Computed values

When the gas-phase protolysis HfCl4 + CH3CH(CH3)OH → Hf(CH3CH(CH3)O)Cl3 + HCl is calculated with ωB97X-D3(BJ), the interatomic distance R(Hf-O) of the newly created bond in the first product is 1.87 Å, the Mayer bond order of the first product's new hafnium–oxygen bond is 1.19, the q_Hf (Hirshfeld, product 1) is 0.70 e, the H-Cl bond length in the second product (bond formed by the reaction) is 1.28 Å and the Mayer bond order (MBO) of the newly formed H–Cl bond in the second product is 0.99.

When the HfF$_{3}$–OHf(OH)$_{3}$ molecule in water (reactant, before attack at the bond written as a dash) is calculated with B3LYP-D4/C-PCM, the Hf–O distance to the leaving group is 1.922 Å.

We ran ωB97X-D3(BJ) on the transition state of the gas-phase reaction Hf(CH3CH(CH3)O)4 + SiH3NHSiH3 → Hf(CH3CH(CH3)O)3(N(SiH3)2) + CH3CH(CH3)OH (singlet path; second reactant: a molecular model of an imide bridge; surface modeled: silicon nitride) and found that its r_Hf–O (breaking bond) is 2.17 Å, its MBO(Hf–O) for the breaking bond is 0.53, its r_H–N (breaking bond) is 1.37 Å, its MBO(H–N) for the breaking bond is 0.35, its distance between the Hf and N atoms of the bond being made is 2.32 Å and its MBO of the forming Hf–N bond is 0.46.

When the first transition state in the aqueous cleavage of the Hf-O bond of Hf(OH)3-OAl(OH)2(H2O) (a cluster model of doped or mixed HfO2) by H2O2 (keeping its O-O bond) (3 further explicit waters, etchant at 1 mol/L, a path on which the metal first binds the new group; at this point: Hf-O forms) is calculated with B3LYP-D4/C-PCM, the internuclear distance of the nascent Hf–O bond is 3.028 Å.